compound	space group	method	result	lab value
tetragonal Y₂NiBC₂	P4/nmm	r²SCAN	crystal density 5.53 g cm⁻³; formation energy with respect to competing phases 137 meV per atom; cohesive energy 6.16 eV/atom; total density of states (TDOS) at EF 0.50 per eV per atom	-
Pb3TiO4	Pm	r2SCAN+U+rVV10	crystal density 8.78 g cm⁻³; formation energy with respect to competing phases 56 meV per atom; total density of states (TDOS) at EF 0.08 per eV per atom	-
TiNi austenite	-	r²SCAN	crystal density 6.63 g cm⁻³; formation energy with respect to competing phases 71 meV per atom; cohesive energy 5.00 eV/atom; total density of states (TDOS) at EF 1.23 per eV per atom	density = 6.5 g/cm³ (β)
trigonal Ag₂ScSbO₅	P3	r2SCAN+rVV10	crystal density 6.48 g cm⁻³; formation energy with respect to competing phases 53 meV per atom; cohesive energy 4.81 eV/atom	-
Cs8MnGa7O16(OH)4	P1	r2SCAN+rVV10	crystal density 4.77 g cm⁻³; formation energy with respect to competing phases 34 meV per atom; cohesive energy 4.27 eV/atom	-
cubic Pa₃Si	Pm-3n	r²SCAN	crystal density 12.74 g cm⁻³; formation energy with respect to competing phases 320 meV per atom; cohesive energy 5.95 eV/atom; total density of states (TDOS) at EF 1.80 per eV per atom	-
rhombohedral ScVN₂	R-3m	r²SCAN	crystal density 5.14 g cm⁻³; formation energy with respect to competing phases 53 meV per atom; cohesive energy 6.28 eV/atom; total density of states (TDOS) at EF 0.21 per eV per atom	-
orthorhombic SrNbVO₆	Pna2₁	r²SCAN	crystal density 4.37 g cm⁻³; formation energy with respect to competing phases 0 meV per atom; cohesive energy 6.31 eV/atom	-
orthorhombic Sr₅O₄	Cmcm	r²SCAN	crystal density 4.22 g cm⁻³; formation energy with respect to competing phases 28 meV per atom; cohesive energy 4.88 eV/atom; total density of states (TDOS) at EF 0.13 per eV per atom	-
trigonal MnS	P-3m1	r2SCAN+rVV10	crystal density 3.61 g cm⁻³; formation energy with respect to competing phases 51 meV per atom; cohesive energy 4.32 eV/atom	MnS (Fm-3m): cohesive energy = 773 kJ/mol, or 4.01 eV per atom (heats of formation); MnS (cubic, Fm-3m): density = 3.99 g/cm³ (theoretical density)
monoclinic Ni₂SiO₅	C2	r2SCAN+U	crystal density 3.80 g cm⁻³; formation energy with respect to competing phases 16 meV per atom	-
hexagonal Hf₂VMn₃	P6₃/mmc	r2SCAN+rVV10	crystal density 10.34 g cm⁻³; formation energy with respect to competing phases 4 meV per atom; cohesive energy 4.99 eV/atom; total density of states (TDOS) at EF 0.61 per eV per atom	-
trigonal CaMn₂GeN₄	P3₁21	r²SCAN	crystal density 4.71 g cm⁻³; formation energy with respect to competing phases 146 meV per atom; cohesive energy 4.50 eV/atom; total density of states (TDOS) at EF 0.11 per eV per atom	-
monoclinic AuSbF₂	C2	r2SCAN+rVV10	crystal density 8.46 g cm⁻³; formation energy with respect to competing phases 57 meV per atom; cohesive energy 3.72 eV/atom; total density of states (TDOS) at EF 0.12 per eV per atom	-
orthorhombic LiFeAsO₄	I2₁2₁2₁	r2SCAN+U	crystal density 3.63 g cm⁻³	-
monoclinic Ga₂O	P2₁/c	r²SCAN	crystal density 5.42 g cm⁻³; formation energy with respect to competing phases 52 meV per atom; cohesive energy 3.97 eV/atom; total density of states (TDOS) at EF 0.11 per eV per atom	Ga2O (phase not stated): density = 4.77 g/cm³
tetragonal YVCo₃	I-4m2	r²SCAN	crystal density 6.87 g cm⁻³; formation energy with respect to competing phases 171 meV per atom; cohesive energy 4.57 eV/atom; total density of states (TDOS) at EF 0.91 per eV per atom	-
cubic ZrFe₃Co₈Al₄	Pm-3m	r²SCAN	crystal density 7.28 g cm⁻³; formation energy with respect to competing phases 47 meV per atom; cohesive energy 4.86 eV/atom; total density of states (TDOS) at EF 0.16 per eV per atom	-
tetragonal Sc₃Hf₂Co₂Pd₄In₂Sb₃	I-4m2	r2SCAN+rVV10	crystal density 8.60 g cm⁻³; formation energy with respect to competing phases 158 meV per atom; cohesive energy 4.91 eV/atom; total density of states (TDOS) at EF 0.32 per eV per atom	-
triclinic TaBF₈	P-1	r2SCAN+rVV10	crystal density 4.48 g cm⁻³; formation energy with respect to competing phases 4 meV per atom; cohesive energy 5.47 eV/atom	-
monoclinic Mg₆As	C2/m	r²SCAN	crystal density 2.37 g cm⁻³; formation energy with respect to competing phases 55 meV per atom; cohesive energy 2.10 eV/atom; total density of states (TDOS) at EF 0.27 per eV per atom	-
SrGaS3	C2	r²SCAN	crystal density 3.53 g cm⁻³; formation energy with respect to competing phases 46 meV per atom; cohesive energy 4.11 eV/atom	-
Hf4Zr3N	I4/mmm	r²SCAN	crystal density 10.29 g cm⁻³; formation energy with respect to competing phases 99 meV per atom; cohesive energy 6.35 eV/atom; total density of states (TDOS) at EF 1.04 per eV per atom	-
orthorhombic MnSnVO₆	Pca2₁	r2SCAN+U+rVV10	crystal density 5.62 g cm⁻³; formation energy with respect to competing phases 68 meV per atom	-